C11b Cr2Al in I4/mmm, Si substituting for Al, 1 in 9 by DFT (PBE) => substitution energy -0.36 eV
hexagonal VN in No. 194, Al at the vanadium position, 1 out of 18 by DFT (PBE) => substitution energy 1.20 eV
tetragonal Pb2CuTeO6 in No. 87, F at the O position (1-fold site), 1 out of 30 by DFT (PBEsol) (remark: doubtful) => substitution energy -1.77 eV
trigonal SnSi2CGe2 in No. 156, Bi at the Ge position (next to 3 Si and 1 Sn), 1 out of 8 by DFT (PBEsol) => substitution energy 1.58 eV
AlB2-type NbB2 in P6/mmm, Ti substituting for Nb, under +1.2% of biaxial strain in the (0001) plane, 1 in 8 by TPSS (remark: doubtful: it includes the strain energy of another functional's geometry) => substitution energy -1.20 eV
orthorhombic Cd7HgSe6Te2 in No. 38, I at the Se position (site 4 of 4), 1 out of 12 by DFT (r2SCAN) => substitution energy 0.89 eV
rhombohedral SnGeSi3 in No. 160, Sb at the Si position (site 2 of 6), 1 out of 18 by DFT (r2SCAN) => substitution energy 0.78 eV
GeP, Te at the P position (site 1 of 3) in a sheet, 1 out of 18 by DFT (PBE) (remark: doubtful: it includes the strain energy of another functional's geometry) => substitution energy 0.95 eV
Ge2SiN4 in I-42d, In substituting for Ge, 1 in 8 by SevenNet-l3i5 (machine-learned potential) => substitution energy 1.75 eV
orthorhombic W3MoGeSi7 in No. 38, Ti at the W position (next to 10 Si), 1 out of 6 by DFT (PBE) => substitution energy -0.40 eV
rhombohedral MgAl7 in No. 166, Ag at the Mg position, 1 out of 4 by PET-MAD-S 1.6 (machine-learned potential) => substitution energy -0.46 eV
CoAg3Al6 in P3m1, Ge substituting for Al (next to 1 Co), 1 in 18 by PET-OMat-S (machine-learned potential) => substitution energy 0.69 eV
InGa3Se2S2 in P3m1, P substituting for Se (site 1 of 2), 1 in 8 by vdW-DF (remark: doubtful: it includes the strain energy of another functional's geometry) => substitution energy 1.50 eV
monoclinic Si2CGe in No. 8, Bi at the Ge position (site 3 of 4), 1 out of 8 by DFT (r2SCAN) (remark: doubtful: it includes the strain energy of another functional's geometry) => substitution energy 2.29 eV
orthorhombic In6P5As in No. 21, Ga at the In position (next to 1 As and 3 P), 1 out of 12 by r2SCAN+D3(BJ)-ATM => substitution energy -0.12 eV
monoclinic Ga4AsPSb2 in No. 6, S at the P position, 1 out of 4 by r2SCAN+D4 (remark: doubtful: it includes the strain energy of another functional's geometry) => substitution energy 0.32 eV
trigonal Ga8Se5S3 in No. 156, Si at the Ga position (site 7 of 8), 1 out of 24 by DFT (LDA) (remark: doubtful: it includes the strain energy of another functional's geometry) => substitution energy 1.69 eV
pyrochlore La2Ti2O7 in No. 227, Sb at the Ti position, 1 out of 8 by DFT (PBEsol) (remark: doubtful) => substitution energy 5.91 eV
TiSn2S3Se3 in P3m1, Sb substituting for Sn (site 2 of 2), 1 in 8 by r2SCAN+D3(BJ) (remark: doubtful: it includes the strain energy of another functional's geometry) => substitution energy 1.07 eV
rhombohedral SnBiSbTe4 in No. 160, Zr at the Bi position, 1 out of 4 by DFT (r2SCAN) (remark: doubtful: it includes the strain energy of another functional's geometry) => substitution energy -1.42 eV
cubic Na2CdPb in No. 216, Bi at the Cd position, 1 out of 8 by DFT (PBEsol) => substitution energy 0.20 eV
IrPtSi2 in P21/m, Ag substituting for Ir, 1 in 8 by SevenNet-0 (machine-learned potential) => substitution energy 1.72 eV
tetragonal ZrMo2 in No. 141, Ti at the Zr position, 1-in-8 doping, with -0.8% equibiaxial strain parallel to (001) by DFT (r2SCAN) => substitution energy 0.42 eV
Nb2GaC MAX phase in No. 194, B at the C position, 1 out of 8 by PET-MAD-S 1.6 (machine-learned potential) => substitution energy 0.28 eV
ZrTiGe2Si2 in C2, As substituting for Si (14-fold site), 1 in 12 by DFT (r2SCAN) => substitution energy -0.45 eV
KNO3 in R3m, Sr substituting for K, 1 in 7 by DFT (r2SCAN) (remark: doubtful) => substitution energy -1.21 eV
rhombohedral In3AlP4 in No. 160, Zn at the Al position, 1 out of 4 by DFT (LDA) (remark: doubtful: it includes the strain energy of another functional's geometry) => substitution energy 1.31 eV
rhombohedral GaAlNP in No. 160, Si at the Al position, 1 out of 7 by DFT (PBEsol) => substitution energy 1.97 eV
Zr3Ge3N8 in R3, O substituting for N (next to 3 Ge), 1 in 16 by LAK (remark: doubtful: it includes the strain energy of another functional's geometry) => substitution energy -1.38 eV
triclinic ScInSiGeO7 in No. 1, F at the O position (site 2 of 7), 1 out of 21 by DFT (r2SCAN) (remark: doubtful: it includes the strain energy of another functional's geometry) => substitution energy 1.42 eV
hexagonal SrAgAs in No. 194, Mg at the Ag position, 1 out of 8 by DFT (PBEsol) => substitution energy 0.41 eV
monoclinic Cd5Se4Te in No. 8, Bi at the Cd position (next to 4 Se), 1 out of 15 by DFT (PBEsol) => substitution energy 1.89 eV